Simulation summary

We ran DFT-PBEsol on CrGa2ScO6 (#146) and found that its elastic modulus C44 is 84.28 GPa, its maximum zone-centre vibrational frequency of the computational cell is 654.1 cm-1, its max. atomic spin moment m_s is 2.505 Bohr magnetons, its ν_VRH is 0.317, its longitudinal wave velocity of the polycrystalline aggregate is 7.666 km/s and its polycrystalline transverse sound velocity is 3.965 km/s.